Relaxed structures from a DFT study of these cases:
- C on O's site with added H near the interface of amorphous Al2O3 on amorphous In3GaZn2O8
- C on O's site near the interface of amorphous Al2O3 on amorphous In3GaZn2O8

They can include metastable forms and reference structures, such as a clean host or a free molecule. Learned potentials proposed many of the starting structures, and made any amorphous part.

A periodic cell (Al52CGa10In30O157Zn20, charge +1, net moment 1 μB), relaxed in r2SCAN:
270
Lattice="11 0 0 0 11 0 0 0 26.1985" pbc="T T T"
O 7.538 9.477 0.25
O 0.331 10.069 0.214
In 8.232 3.522 0.411
In 2.553 3.75 0.647
O 5.532 7.159 0.613
Zn 6.938 0.241 0.818
Zn 3.595 0.341 0.782
O 9.222 5.189 1.006
Ga 5.725 5.273 1.051
In 3.462 7.456 1.11
In 9.395 9.112 1.086
O 5.975 3.197 1.156
O 1.314 7.735 1.164
O 3.849 5.22 1.423
In 0.089 6.031 1.424
Zn 0.045 2.428 1.63
O 9.179 2.242 1.716
O 3.271 9.674 1.74
O 3.29 2.041 1.914
Zn 1.336 9.719 1.963
O 1.035 3.987 2.272
O 5.846 0.114 2.432
O 9.447 7.495 2.413
O 0.861 0.797 2.563
O 8.852 10.527 2.573
Zn 8.456 5.736 2.713
In 5.328 2.123 2.795
O 6.524 5.64 2.756
O 3.941 7.266 3.173
Zn 4.121 5.191 3.423
Ga 10.324 0.104 3.507
Ga 2.336 1.547 3.471
Zn 8.869 2.739 3.538
O 0.573 6.52 3.622
O 0.242 9.448 3.636
In 4.287 9.464 3.568
O 7.162 1.975 3.938
O 9.44 4.517 4.014
Ga 10.198 7.743 4.122
In 7.265 10.706 4.144
O 4.704 3.527 4.208
O 6.154 8.931 4.215
O 3.545 0.377 4.274
In 0.646 4.445 4.319
Zn 2.316 7.13 4.296
O 10.05 1.515 4.609
In 6.413 6.896 4.57
O 2.655 5.297 4.833
O 1.768 2.585 4.886
O 8.543 7.138 5.016
O 2.951 8.727 5.225
Zn 1.185 9.503 5.372
In 6.313 2.885 5.623
O 8.845 10.173 5.57
O 6.849 5.002 5.678
O 10.853 8.11 5.905
Zn 4.305 0.509 6.043
O 6.339 0.498 5.976
In 8.958 5.014 6.056
In 3.143 3.883 6.183
O 0.106 4.846 6.315
O 5.163 6.943 6.279
In 9.157 1.053 6.467
Zn 1.167 1.595 6.51
O 4.515 2.379 6.616
O 8.137 2.962 6.742
In 8.882 8.422 6.837
O 1.214 10.666 6.864
Zn 0.393 6.575 7.061
In 3.886 8.268 7.121
Zn 5.861 5.48 7.308
O 10.615 1.96 7.539
O 4.296 10.316 7.622
O 2.12 2.834 7.735
O 9.366 6.446 7.658
O 1.789 7.768 7.875
O 7.164 8.756 7.972
In 6.433 10.772 7.986
O 4.174 4.716 8.073
Ga 0.943 9.483 8.214
O 8.357 0.557 8.376
In 3.988 2.551 8.701
In 7.772 2.782 8.831
O 10.19 9.18 8.798
O 5.932 1.711 8.9
O 6.84 4.825 8.908
In 0.388 3.014 9.098
Zn 8.641 5.616 9.246
O 4.374 8.043 9.244
O 9.455 3.87 9.72
Zn 2.288 7.502 9.806
O 1.832 9.659 9.843
In 6.563 8.171 9.881
In 3.963 10.125 9.854
In 4.839 5.206 10.03
O 3.272 1.105 10.062
In 9.287 0.103 10.158
O 6.078 10.214 10.217
Ga 10.168 8.07 10.335
O 10.888 1.346 10.408
O 1.854 3.729 10.386
O 8.511 7.226 10.406
O 0.53 6.906 10.624
Zn 1.514 0.419 10.69
O 4.652 3.264 10.73
O 7.939 1.701 10.826
Zn 5.95 1.627 10.901
O 3.207 6.299 11.041
O 6.026 6.502 11.127
O 9.87 9.543 11.514
Ga 3.031 2.748 11.565
In 9.159 3.029 11.812
In 1.427 5.289 11.806
O 3.765 9.548 12.004
Zn 7.86 6.474 12.143
In 4.489 7.472 12.26
O 2.088 1.309 12.372
O 10.947 3.77 12.462
O 7.99 4.613 12.613
O 5.333 1.231 12.685
O 6.256 8.538 12.676
Zn 5.595 10.347 12.739
O 2.873 4.08 12.861
O 9.816 1.425 13.216
Ga 9.909 9.04 13.294
Ga 0.619 1.717 13.371
O 8.721 7.632 13.512
In 2.547 9.48 13.659
O 0.643 8.528 13.792
O 0.75 5.782 13.854
O 3.421 7.524 13.992
Al 10.925 4.288 14.149
Ga 5.88 2.088 14.191
O 5.674 3.938 14.201
Al 7.521 4.259 14.284
Zn 3.846 4.508 14.355
O 7.67 2.472 14.519
C 1.112 0.082 14.561
In 7.089 8.466 14.588
O 0.884 2.945 14.744
O 6.376 10.437 14.659
Al 0.728 7.133 14.911
O 9.537 10.003 14.86
O 9.42 4.538 15.017
In 9.117 1.123 15.215
O 7.268 5.746 15.351
O 3.105 9.371 15.716
Al 3.648 7.6 15.846
O 5.23 1.569 15.904
O 4.048 5.752 15.911
O 10.208 7.271 15.857
Al 8.96 5.995 15.968
O 5.602 7.678 15.958
O 1.913 6.853 16.15
Al 6.141 0.061 16.271
O 2.99 3.515 16.292
Al 9.775 8.97 16.323
Al 5.764 5.849 16.407
Al 1.888 10.415 16.431
Al 1.206 2.639 16.491
O 8.082 8.477 16.607
O 10.376 2.068 16.694
Al 2.359 5.181 16.701
O 7.816 0.402 16.789
O 2.05 1.111 16.783
Al 4.528 2.859 16.949
O 0.627 4.329 17.03
O 0.311 9.672 16.991
O 5.734 4.171 17.217
Al 9.771 3.588 17.404
O 5.491 9.848 17.386
O 8.872 5.165 17.53
Al 6.545 8.286 17.494
O 8.04 2.882 17.844
O 3.813 7.755 17.857
O 6.608 6.418 17.969
Al 7.255 4.447 18.126
O 2.599 10.258 18.207
Al 7.901 1.223 18.351
O 4.191 2.015 18.444
O 2.525 5.313 18.449
Al 4.105 9.393 18.367
Al 2.538 1.139 18.736
O 1.416 2.567 18.744
Al 0.803 9.614 18.746
Al 2.694 6.965 18.973
Al 1.082 4.381 19.085
O 6.456 0.611 19.175
O 10.202 3.504 19.191
O 1.315 8.004 19.198
O 6.81 8.566 19.249
O 10.129 9.106 19.314
O 9.321 0.882 19.364
Al 10.874 1.854 19.529
O 0.015 5.769 19.455
O 0.802 0.226 19.555
Al 7.187 6.828 19.702
O 7.483 4.755 19.875
Al 10.633 7.444 19.939
Al 5.064 1.56 19.976
Al 9.411 5.051 19.973
O 8.897 6.824 20.047
O 4.507 9.375 20.147
Al 6.353 10.011 20.31
Al 9.439 10.37 20.294
O 3.334 0.898 20.405
O 3.415 6.792 20.563
O 1.819 4.315 20.889
O 5.907 6.411 20.874
O 5.894 2.852 20.968
O 7.937 10.239 21.097
O 0.426 1.925 21.261
Al 6.107 4.654 21.328
Al 4.801 7.776 21.325
O 5.537 0.384 21.394
Al 0.931 0.216 21.495
O 2.044 9.839 21.54
Al 3.766 10.496 21.5
O 9.813 4.649 21.646
Al 2.915 5.504 21.648
O 0.111 7.447 21.649
O 10.386 10.432 21.754
O 6.139 8.804 21.973
Al 1.345 3.114 22.096
O 4.337 4.586 22.204
Al 6.481 1.692 22.315
Al 1.668 8.172 22.404
Al 0.079 5.771 22.549
O 3.59 8.302 22.592
O 8.144 2.295 22.695
Al 7.516 9.588 22.683
O 7.153 4.864 22.832
O 1.86 6.315 22.805
O 2.739 2.429 23.004
Al 8.785 4.095 22.983
O 0.614 4.061 23.341
O 3.949 10.928 23.307
O 0.995 0.444 23.432
Al 10.409 10.004 23.449
Al 4.116 3.415 23.519
O 8.942 8.905 23.487
O 6.99 0.094 23.579
O 5.558 2.399 23.691
O 9.785 5.889 23.79
Al 2.626 0.882 23.895
O 0.714 8.825 23.87
O 4.963 6.444 24.054
Al 6.508 5.766 24.238
Al 4.1 7.91 24.221
Al 8.521 1.517 24.274
Al 9.202 7.381 24.438
Al 5.376 10.806 24.366
O 9.807 0.329 24.579
O 9.313 3.357 24.606
O 5.344 9.099 24.825
O 7.505 7.117 24.851
Al 0.04 3.859 24.975
O 3.976 3.393 25.301
Al 0.505 0.612 25.378
O 2.774 8.04 25.352
O 2.321 0.622 25.568
Al 5.657 2.592 25.598
O 6.551 4.604 25.574
Al 0.983 8.411 25.634
O 7.432 1.788 25.662
O 5.157 0.771 25.84
O 10.228 7.773 25.809
Al 6.508 8.217 25.839
O 0.434 2.339 25.867
O 0.994 4.963 25.971

A periodic cell (Al52CGa10In30O157Zn20, charge +1, net moment 1 μB), relaxed in r2SCAN:
270
Lattice="11 0 0 0 11 0 0 0 26.1985" pbc="T T T"
O 7.522 9.465 0.247
O 0.31 10.058 0.216
In 8.219 3.509 0.408
O 5.522 7.156 0.621
In 2.544 3.741 0.656
Zn 6.91 0.226 0.805
Zn 3.571 0.332 0.766
O 9.206 5.176 1.01
Ga 5.716 5.268 1.05
In 3.45 7.452 1.101
In 9.382 9.107 1.078
O 5.962 3.183 1.158
O 1.301 7.724 1.155
O 3.84 5.213 1.426
In 0.075 6.019 1.422
Zn 0.041 2.403 1.636
O 9.172 2.231 1.709
O 3.259 9.67 1.739
O 3.281 2.026 1.912
Zn 1.324 9.711 1.96
O 1.028 3.964 2.282
O 5.844 0.101 2.437
O 9.447 7.485 2.402
O 0.859 0.777 2.577
O 8.851 10.514 2.579
Zn 8.443 5.732 2.715
In 5.317 2.112 2.801
O 6.509 5.633 2.763
O 3.941 7.266 3.166
Zn 4.123 5.189 3.423
Ga 10.315 0.087 3.53
Ga 2.333 1.535 3.476
Zn 8.868 2.745 3.525
O 0.576 6.507 3.616
O 0.242 9.434 3.638
In 4.29 9.466 3.557
O 7.158 1.981 3.929
O 9.436 4.519 4.018
Ga 10.204 7.733 4.106
In 7.268 10.709 4.139
O 4.699 3.522 4.22
O 6.146 8.938 4.247
O 3.572 0.389 4.276
In 0.645 4.435 4.327
Zn 2.318 7.123 4.287
O 10.054 1.53 4.598
In 6.4 6.895 4.577
O 2.654 5.291 4.835
O 1.776 2.574 4.895
O 8.54 7.139 5.001
O 2.949 8.727 5.213
Zn 1.18 9.493 5.379
O 8.877 10.194 5.546
In 6.329 2.894 5.621
O 6.849 5.008 5.688
O 10.853 8.1 5.896
Zn 4.334 0.521 6.043
O 6.376 0.525 5.987
In 8.959 5.03 6.059
In 3.165 3.871 6.172
O 0.101 4.851 6.323
O 5.138 6.918 6.279
In 9.162 1.078 6.457
Zn 1.192 1.581 6.523
O 4.544 2.383 6.644
O 8.154 2.982 6.747
In 8.891 8.43 6.798
O 1.265 10.655 6.868
Zn 0.397 6.58 7.075
In 3.877 8.276 7.101
Zn 5.86 5.476 7.327
O 10.641 1.903 7.565
O 4.343 10.32 7.617
O 2.129 2.849 7.733
O 9.368 6.47 7.664
O 1.777 7.786 7.885
O 7.162 8.766 7.893
In 6.46 10.797 7.994
O 4.176 4.708 8.102
Ga 0.955 9.51 8.241
O 8.36 0.597 8.375
In 3.986 2.553 8.726
In 7.793 2.81 8.841
O 10.191 9.248 8.83
O 6.851 4.851 8.924
O 5.946 1.737 8.97
In 0.408 3.022 9.091
O 4.381 8.04 9.201
Zn 8.678 5.613 9.263
O 9.489 3.873 9.696
Zn 2.28 7.574 9.832
In 6.563 8.069 9.752
In 4.003 10.135 9.836
O 1.862 9.665 9.863
O 3.278 1.082 10.021
In 9.333 0.147 10.132
In 4.77 5.232 10.053
O 6.189 10.12 10.202
O 10.939 1.368 10.432
O 1.838 3.797 10.392
O 8.503 7.235 10.404
Ga 10.134 8.117 10.35
O 0.516 6.994 10.645
Zn 1.567 0.421 10.756
O 4.581 3.298 10.805
O 7.988 1.742 10.86
Zn 5.98 1.864 10.962
O 3.182 6.374 11.083
O 5.982 6.518 11.112
O 9.848 9.586 11.541
Ga 2.917 2.839 11.631
In 9.267 3.017 11.849
In 1.378 5.395 11.805
O 4.004 9.584 11.954
Zn 7.853 6.526 12.174
Zn 5.957 10.285 12.245
In 4.502 7.521 12.287
O 2.164 1.319 12.419
O 10.875 4.053 12.44
O 7.967 4.627 12.563
O 5.537 1.119 12.673
O 6.431 8.456 12.683
O 2.811 4.184 12.901
O 9.94 1.34 13.248
Ga 9.815 9.161 13.321
Ga 0.752 1.184 13.594
O 8.809 7.635 13.564
O 0.813 5.888 13.944
In 3.59 9.939 14.018
O 3.594 7.777 14.106
O 0.684 8.995 14.062
Ga 5.912 2.07 14.174
O 5.681 3.909 14.169
Al 0.052 4.268 14.162
Al 7.542 4.267 14.231
C 1.316 10.272 14.265
Zn 3.862 4.484 14.367
O 7.705 2.474 14.45
In 7.074 8.468 14.64
O 0.888 2.753 14.66
O 5.83 10.246 14.71
O 9.306 10.02 14.886
O 9.484 4.517 14.985
Al 0.801 7.267 14.975
In 9.134 1.182 15.223
O 7.298 5.734 15.326
O 5.202 1.572 15.869
O 4.063 5.738 15.903
Al 9.021 5.987 15.907
O 10.236 7.329 15.853
Al 3.708 7.581 15.943
O 5.636 7.642 16.032
O 3.307 9.376 16.124
O 1.962 6.911 16.205
Al 6.027 0.025 16.288
O 2.995 3.508 16.255
Al 9.726 8.998 16.338
Al 1.231 2.605 16.431
Al 5.793 5.825 16.41
Al 1.888 10.379 16.43
O 8.057 8.483 16.64
O 7.716 0.429 16.697
O 2.062 1.073 16.739
O 10.398 2.047 16.703
Al 2.335 5.174 16.684
Al 4.531 2.868 16.932
O 0.63 4.321 16.854
O 0.282 9.7 16.968
O 5.757 4.152 17.198
Al 9.811 3.613 17.349
O 8.912 5.183 17.488
O 5.539 9.832 17.491
Al 6.545 8.252 17.557
O 8.07 2.895 17.78
O 3.875 7.654 17.942
O 6.643 6.368 17.988
Al 7.293 4.461 18.104
Al 4.023 9.365 18.25
Al 7.867 1.237 18.286
O 2.526 10.274 18.294
O 4.183 2.014 18.416
O 2.489 5.274 18.438
Al 2.535 1.142 18.711
O 1.407 2.562 18.71
Al 0.78 9.616 18.749
Al 2.672 6.924 18.991
O 6.446 0.646 19.151
O 10.22 3.511 19.151
Al 1.105 4.348 19.167
O 1.297 7.989 19.165
O 9.279 0.878 19.307
O 6.83 8.518 19.293
O 10.105 9.09 19.297
Al 10.842 1.842 19.493
O 0.036 5.747 19.47
O 0.717 0.219 19.568
Al 7.197 6.785 19.727
O 7.505 4.729 19.869
Al 10.63 7.431 19.93
Al 5.049 1.564 19.959
Al 9.422 5.029 19.976
O 8.91 6.795 20.058
O 4.479 9.366 20.105
Al 6.318 10.001 20.27
Al 9.413 10.375 20.263
O 3.31 0.922 20.39
O 3.381 6.757 20.581
O 1.828 4.29 20.917
O 5.886 6.384 20.87
O 5.872 2.85 20.966
O 7.905 10.243 21.066
O 0.394 1.933 21.238
Al 6.087 4.638 21.339
Al 4.776 7.778 21.284
O 5.516 0.379 21.364
Al 0.887 0.215 21.479
O 2.017 9.844 21.528
Al 3.743 10.497 21.453
O 9.819 4.62 21.647
O 0.111 7.439 21.64
Al 2.906 5.494 21.695
O 10.342 10.43 21.742
O 6.108 8.795 21.962
Al 1.32 3.087 22.113
O 4.325 4.571 22.234
Al 6.465 1.677 22.302
Al 1.655 8.171 22.401
Al 0.065 5.763 22.555
O 3.565 8.28 22.576
Al 7.492 9.58 22.649
O 8.125 2.29 22.692
O 7.14 4.855 22.834
O 1.834 6.305 22.831
O 2.719 2.406 23.01
Al 8.775 4.089 22.985
O 3.933 10.908 23.278
O 0.96 0.447 23.414
O 0.603 4.048 23.355
Al 10.376 9.993 23.434
Al 4.097 3.384 23.529
O 8.912 8.893 23.467
O 6.972 0.086 23.558
O 5.541 2.373 23.69
O 9.753 5.882 23.774
Al 2.602 0.845 23.872
O 0.694 8.828 23.863
O 4.94 6.433 24.077
Al 6.487 5.755 24.239
Al 4.083 7.906 24.207
Al 8.497 1.5 24.265
Al 5.356 10.796 24.345
Al 9.176 7.375 24.427
O 9.783 0.311 24.576
O 9.301 3.344 24.608
O 5.326 9.092 24.817
O 7.486 7.106 24.85
Al 0.029 3.83 24.985
O 3.963 3.372 25.309
O 2.758 8.041 25.344
Al 0.483 0.592 25.367
O 2.301 0.581 25.545
Al 5.643 2.574 25.6
O 6.537 4.593 25.576
Al 0.966 8.404 25.625
O 7.414 1.774 25.658
O 5.141 0.751 25.833
O 10.21 7.766 25.794
Al 6.488 8.209 25.831
O 0.424 2.313 25.872
O 0.978 4.941 25.979

A periodic cell (Al52CGa10In30O157Zn20, charge +2), relaxed in r2SCAN:
270
Lattice="11 0 0 0 11 0 0 0 26.1985" pbc="T T T"
O 0.307 10.061 0.23
O 7.538 9.456 0.276
In 8.216 3.465 0.476
O 5.525 7.149 0.627
In 2.56 3.736 0.688
Zn 6.91 0.216 0.815
Zn 3.575 0.341 0.789
O 9.242 5.133 0.991
Ga 5.731 5.266 1.061
In 3.456 7.445 1.106
In 9.4 9.11 1.115
O 5.987 3.162 1.192
O 1.315 7.729 1.158
O 3.863 5.203 1.448
In 0.098 6.013 1.418
Zn 0.06 2.369 1.664
O 3.281 9.669 1.741
O 9.192 2.189 1.762
O 3.312 2.018 1.941
Zn 1.347 9.725 1.957
O 1.06 3.925 2.285
O 9.494 7.446 2.38
O 5.88 0.077 2.459
O 0.89 0.766 2.64
Zn 8.494 5.688 2.707
O 8.902 10.492 2.655
In 5.339 2.086 2.838
O 6.558 5.628 2.754
O 4.01 7.269 3.152
Zn 4.192 5.192 3.44
Ga 2.384 1.51 3.507
In 4.381 9.478 3.519
Ga 10.357 0.07 3.625
Zn 8.938 2.684 3.597
O 0.64 6.477 3.589
O 0.272 9.406 3.615
O 7.195 1.948 3.941
O 9.506 4.485 4
Ga 10.266 7.699 4.08
In 7.342 10.714 4.194
O 3.686 0.41 4.283
O 4.753 3.521 4.26
In 0.715 4.418 4.321
Zn 2.386 7.115 4.266
O 6.213 8.957 4.283
In 6.489 6.906 4.545
O 10.105 1.501 4.725
O 2.7 5.285 4.831
O 1.838 2.558 4.925
O 8.609 7.127 4.966
O 3.045 8.732 5.171
Zn 1.269 9.465 5.3
In 6.409 2.849 5.648
O 8.971 10.202 5.615
O 6.94 4.95 5.654
O 10.961 8.054 5.843
In 9.031 4.992 6.024
Zn 4.436 0.481 6.064
O 6.502 0.541 6.072
In 3.251 3.841 6.136
O 5.202 6.885 6.206
O 0.169 4.765 6.335
Zn 1.257 1.574 6.543
In 9.272 0.998 6.65
O 4.603 2.342 6.663
O 8.264 2.922 6.775
In 9.005 8.412 6.794
O 1.358 10.635 6.777
Zn 0.477 6.528 7.017
In 3.967 8.27 7.042
Zn 5.926 5.454 7.244
O 9.431 6.438 7.562
O 4.437 10.32 7.645
O 10.798 1.728 7.763
O 2.184 2.872 7.772
O 1.871 7.729 7.798
O 7.211 8.774 7.786
O 4.225 4.687 8.001
Ga 0.979 9.433 8.085
In 6.617 10.818 8.07
O 10.267 9.049 8.621
O 8.483 0.651 8.712
In 4.028 2.524 8.728
In 7.792 2.835 8.822
O 6.898 4.87 8.862
O 5.952 1.717 9.035
In 0.465 3.103 9.088
Zn 8.657 5.75 9.144
O 4.439 7.965 9.104
O 9.578 4.048 9.595
In 6.592 8.049 9.605
Zn 2.212 7.562 9.748
O 1.904 9.663 9.707
In 4.045 10.137 9.782
In 4.726 5.405 9.872
O 6.251 10.078 10.135
O 3.265 1.139 10.185
Ga 10.116 8.224 10.294
O 8.5 7.282 10.369
Zn 1.518 0.353 10.53
O 1.777 3.874 10.5
O 0.453 6.999 10.581
O 0.051 1.543 10.741
O 4.648 3.463 10.72
In 9.188 0.459 10.819
O 7.93 2.202 10.905
Zn 5.953 1.989 11.019
O 3.13 6.411 10.994
O 5.962 6.576 10.999
Ga 3.075 3.152 11.625
In 8.999 3.789 11.622
O 9.862 9.577 11.57
In 1.306 5.529 11.849
O 4.088 9.571 11.83
Zn 6.095 10.203 12.107
Zn 7.741 6.86 12.211
In 4.489 7.513 12.193
O 10.815 3.821 12.524
O 5.919 1.015 12.642
O 7.728 4.945 12.641
O 1.617 0.516 12.718
Ga 0.201 1.927 12.721
O 6.42 8.411 12.721
O 2.79 4.43 12.913
O 9.613 1.08 12.986
O 3.364 1.832 13.03
C 2.786 0.735 13.222
Ga 10.218 8.918 13.429
O 8.782 7.661 13.676
O 0.589 5.874 13.81
O 3.707 7.844 14.026
In 3.894 9.983 13.983
O 5.663 3.817 14.116
Ga 5.973 1.993 14.184
Al 7.483 4.304 14.285
O 0.704 2.56 14.427
Al 0.004 4.278 14.382
Zn 3.895 4.421 14.388
O 7.721 2.512 14.569
In 7.12 8.49 14.68
O 5.92 10.258 14.769
O 9.321 4.581 14.876
Al 0.583 7.229 14.888
O 9.471 9.991 14.929
In 9.128 1.073 15.099
O 7.181 5.734 15.4
Al 3.595 7.635 15.842
O 3.014 9.438 15.812
O 5.2 1.546 15.884
O 3.998 5.771 15.873
Al 8.918 5.953 15.936
O 1.889 6.923 16.006
O 10.156 7.251 16.012
O 2.993 3.455 16.148
O 5.567 7.688 16.058
Al 1.158 2.578 16.17
O 0.687 4.379 16.177
Al 6.027 0.026 16.351
Al 5.697 5.877 16.442
Al 9.709 8.972 16.387
Al 2.294 5.186 16.509
O 10.307 2.121 16.607
Al 1.841 10.388 16.603
O 7.714 0.394 16.738
O 8.014 8.539 16.707
O 1.92 1.093 16.751
Al 4.486 2.836 16.919
O 0.255 9.696 17.045
O 5.636 4.18 17.221
Al 9.484 3.411 17.451
O 8.794 5.056 17.479
O 5.405 9.831 17.489
Al 6.486 8.278 17.561
O 7.846 2.818 17.913
O 3.706 7.73 17.868
O 6.566 6.377 18.024
Al 7.142 4.458 18.152
Al 7.797 1.135 18.345
O 2.314 5.274 18.297
O 2.534 10.277 18.298
O 4.127 2.005 18.427
Al 4.013 9.352 18.423
Al 2.465 1.187 18.752
O 1.341 2.619 18.758
Al 0.726 9.606 18.823
Al 2.588 6.896 18.937
O 10.108 3.47 19.145
O 6.371 0.561 19.192
O 1.236 7.97 19.194
O 9.253 0.855 19.338
Al 1.113 4.346 19.277
O 6.743 8.527 19.313
O 10.07 9.091 19.372
Al 10.808 1.846 19.545
O 10.991 5.702 19.504
O 0.732 0.245 19.579
Al 7.142 6.794 19.745
O 7.439 4.732 19.9
Al 5.003 1.55 19.988
Al 9.357 5.007 19.989
O 8.865 6.78 20.026
Al 10.583 7.408 19.957
O 4.428 9.346 20.185
Al 9.373 10.37 20.326
O 3.268 0.921 20.42
Al 6.281 9.984 20.351
O 3.356 6.716 20.516
O 5.854 6.38 20.906
O 5.846 2.829 20.983
O 1.844 4.279 20.953
O 7.871 10.236 21.121
O 0.376 1.946 21.273
Al 4.74 7.755 21.308
O 5.465 0.369 21.407
Al 6.065 4.626 21.366
Al 0.876 0.228 21.536
O 1.985 9.834 21.544
Al 3.705 10.506 21.51
O 9.784 4.612 21.656
Al 2.905 5.508 21.712
O 0.059 7.427 21.666
O 10.325 10.45 21.781
O 6.078 8.784 21.982
Al 1.318 3.082 22.162
O 4.314 4.574 22.25
Al 6.447 1.661 22.337
Al 1.615 8.164 22.422
Al 0.032 5.751 22.576
O 3.531 8.236 22.583
O 8.111 2.279 22.708
Al 7.454 9.562 22.704
O 1.804 6.302 22.825
O 7.121 4.846 22.855
O 2.725 2.421 23.043
Al 8.754 4.083 23.011
O 3.9 10.889 23.324
O 0.972 0.475 23.433
O 0.576 4.051 23.375
O 8.886 8.874 23.492
Al 10.337 9.974 23.465
O 6.936 0.075 23.577
Al 4.101 3.402 23.563
O 5.534 2.378 23.715
O 9.727 5.862 23.797
Al 2.603 0.872 23.922
O 0.677 8.837 23.876
O 4.928 6.416 24.088
Al 4.08 7.894 24.22
Al 8.519 1.53 24.293
Al 6.476 5.742 24.267
Al 5.338 10.788 24.377
Al 9.165 7.356 24.46
O 9.777 0.306 24.588
O 9.288 3.329 24.624
O 5.333 9.078 24.825
O 7.475 7.092 24.874
Al 0.012 3.834 25.018
O 3.967 3.369 25.34
O 2.754 8.046 25.345
Al 0.471 0.595 25.385
O 2.288 0.602 25.587
Al 5.651 2.576 25.626
O 6.532 4.571 25.596
Al 0.965 8.406 25.64
O 7.42 1.758 25.681
O 10.214 7.765 25.805
O 5.138 0.751 25.854
O 0.393 2.309 25.891
Al 6.495 8.207 25.856
O 0.999 4.935 25.987
